| Formula | Symmetry | Case | Theory | Result |
|---|---|---|---|---|
| B20 GeRu | No. 198 | point defect Ag(Ru), 1 in every 16 substituted | DFT-r2SCAN | lattice constant a 4.871 Å; mean distance from the doped site to its 13 nearest neighbours 2.822 Å; change in volume per atom 1.056 % |
| trigonal MoSe₂Te₂W | No. 164 | point defect Br(Te) (site 2 of 2), 1 in every 16 substituted | r2SCAN+D3(BJ) | lattice constant a 3.399 Å; lattice constant c 27.31 Å; mean distance from the doped site to its 3 nearest neighbours 2.608 Å; change in volume per atom -0.292 % |
| chalcopyrite AgAlS2 | I-42d | Re substituting for Ag, 1 in 8 | DFT-r2SCAN | lattice constant a 5.703 Å; lattice constant c 10.29 Å; mean distance from the doped site to its 4 nearest neighbours 2.380 Å; change in volume per atom -1.460 % |
| rhombohedral hafnium platinum sulfide HfPt₂S₆ | No. 148 | - | HSE06+D3 | lattice constant a 6.030 Å; lattice constant c 17.66 Å; density 6.819 g/cm³; mean distance to the nearest neighbour 2.402 Å; mean spacing of the layers 5.886 Å |
| trigonal C₃Hf₇N₅Zr | No. 156 | point defect O(N) (site 1 of 5), doped with 20% oxygen | DFT-r2SCAN | lattice constant a 3.183 Å; lattice constant c 22.02 Å; mean distance from the doped site to its 6 nearest neighbours 2.376 Å; change in volume per atom 0.378 % |
| orthorhombic Sr-Ag-In compound Sr₅Ag₂In | No. 69 | point defect Na(Sr) (9-fold site), 1 in every 20 substituted | DFT-r2SCAN | lattice constant a 12.12 Å; lattice constant b 12.13 Å; lattice constant c 15.82 Å; mean distance from the doped site to its 9 nearest neighbours 3.652 Å; change in volume per atom -1.090 % |
| tetragonal Ru-Ir-Ni-Al compound Ru₃IrNiAl₅ | No. 99 | point defect Au(Ni), 1 in every 4 substituted | DFT-PBEsol | lattice constant a 2.989 Å; lattice constant c 14.68 Å; mean distance from the doped site to its 14 nearest neighbours 2.768 Å; change in volume per atom 1.383 % |
| hexagonal Nb-Au compound NbAu₂ | No. 191 | point defect Zr(Au), doped with 8.33% zirconium | DFT-r2SCAN | lattice constant a 4.704 Å; lattice constant c 2.759 Å; mean distance from the doped site to its 11 nearest neighbours 2.933 Å; change in volume per atom 2.496 % |